First-principles data

- Ca2MnAs2 (Ibam), at 300 K: r2SCAN meta-GGA lattice thermal conductivity along the a axis within a single 100 nm grain 2.2 W/m·K, phonon thermal conductivity in the b direction inside one 100 nm grain 1.5 W/m·K, κ$_{L}$ along c in a single 100 nm grain 3.0 W/m·K
- Sr3MnN3 (Cmcm), at 300 K: r2SCAN meta-GGA lattice thermal conductivity along the a axis within a single 100 nm grain 2.4 W/m·K, phonon thermal conductivity in the b direction inside one 100 nm grain 2.5 W/m·K, κ$_{L}$ along c in a single 100 nm grain 3.2 W/m·K
- Fe$_{3}$Ga$_{4}$ (C2/m, no. 12), for T = 600 K: r2SCAN meta-GGA (remark: metallic, and in good metals electrons carry most of the heat; the lattice part leaves out scattering by electrons, so may be too high) lattice thermal conductivity along the a axis within a single 100 nm grain 1.2 W/m·K, phonon thermal conductivity in the b direction inside one 100 nm grain 1.1 W/m·K, κ$_{L}$ along c in a single 100 nm grain 1.3 W/m·K
- Sr2ZnBiAs (P21/m), at 300 K: r²SCAN+rVV10 lattice thermal conductivity along the a axis within a single 100 nm grain 0.69 W/m·K, phonon thermal conductivity in the b direction inside one 100 nm grain 1.7 W/m·K, κ$_{L}$ along c in a single 100 nm grain 0.68 W/m·K